Simulation summary

We ran transition-state theory on HSE06-D3(BJ)//r2SCAN+rVV10 on tetrakis(dimethylamido)hafnium adsorbed on a full inhibitor layer of (dimethylamino)trimethylsilane (bound by SiMe3(NMe2) → SiC3H9* + C2H6N*; 0.8 per nm²) on amorphous HfO2 with no terminating surface groups (1.19 nm² surface unit cell) (remark: not checked against measurements; one patch of a glass that a learned potential made; with estimated vibrations) and found that its Arrhenius E_des for intact molecular desorption at 250 °C is 2.00 eV, its decadic logarithm of the molecular desorption rate constant in s⁻¹ at 150 °C is 1.8, its decadic logarithm of the molecular desorption rate constant in s⁻¹ at 250 °C is 6.4 and its decadic logarithm of the molecular desorption rate constant in s⁻¹ at 350 °C is 9.5.
When tricarbonyl(trimethylenemethane)ruthenium adsorbed on a full inhibitor layer of pentanenitrile (bound by BuCN → C5H8N* + ½ H2; 2.8 per nm²), less one molecule per cell, on bare TiN(100) surface (1.78 nm² surface unit cell, gas-phase pressure of 10 Pa) is calculated with transition-state theory on optB88-vdW//r2SCAN+rVV10 (remark: not checked against measurements; with estimated vibrations), the log10 of the equilibrium site occupancy (fraction of sites) by the intact molecule at 250 °C, neglecting reactions is -3.3.
We ran transition-state theory on rev-vdW-DF2//r2SCAN+rVV10 on the reaction O-H* + Ru(EtCp)(NC4H4) → O-Ru(EtCp)* + pyrrole (Ru(EtCp)(NC4H4) = (ethylcyclopentadienyl)(pyrrolyl)ruthenium) at a full inhibitor layer of (dimethylamino)trimethylsilane (bound by SiMe3(NMe2) + H* → SiC3H9* + C2H7N; 2.8 per nm²) on amorphous SiO2 with 4.1 OH per 100 Å² of surface (1.45 nm² surface unit cell, gas-phase pressure of 10 Pa) (remark: not checked against measurements; one patch of a glass that a learned potential made; the slab has a lower form; with estimated vibrations) and found that its log10 of the site-normalized net reaction rate in s⁻¹ at 150 °C, with competing channels neglected is -11.0, its log10 of the site-normalized net reaction rate in s⁻¹ at 250 °C, with competing channels neglected is -8.2 and its log10 of the site-normalized net reaction rate in s⁻¹ at 350 °C, with competing channels neglected is -6.3.